| compound | space group | case | measured | functional | remark | result |
|---|---|---|---|---|---|---|
| TiSnS2Se2 | Pm | sheet, thickness of 4 layers | - | optB88-vdW | doubtful | WF 6.2 eV |
| (110)-oriented zincblende CuBr surface | - | 7.9 Å thin film | - | PBEsol | - | surface energy 0.1 J/m2 |
| (111)-oriented L12 TiNi3 surface | Pm-3m | 6.2 Å thin film | - | LDA | - | DOS near EF (about ±0.2 eV) 0.936 states/eV per atom |
| Co3Ni2Si10 | C2/m | aluminum replacing silicon (next to 2 Co and 2 Ni), x_Al = 3.33% | - | LDA | - | DOS near EF (about ±0.4 eV) 0.246 states/eV per atom |
| Re36SeN11 | R32 | - | - | PBEsol | - | lattice constant a 9.780 Å; lattice parameter c 21.47 Å |
| Mo3ReS6Se2 | Cm | neutral molybdenum self-interstitial, supercell size: 24 atoms | - | r²SCAN+rVV10 | doubtful: the cells may differ in a second way, such as a distortion that only some of them made, so their differences needn't come from the stated change | DOS near EF (about ±0.4 eV) 0.332 states/eV per atom |
| Pd3Pt2NiGe3 | Pm | - | - | MACE-MPA-0 (machine-learned potential) | - | formation energy -0.5 eV per atom |
| BiNbO4 | Pmn21 | - | BiNbO4 (phase not stated): density 7.297 g/cm³ (from XRD lattice parameters) | PBEsol | - | ρ_calc 7.298 g/cm^3; mean distance to the closest neighbouring atom 2.044 Å; lattice constant a 3.215 Å; unit-cell parameter b 11.37 Å; lattice parameter c 4.556 Å; Nb–neighbour distance averaged over the 6 closest atoms 2.017 Å |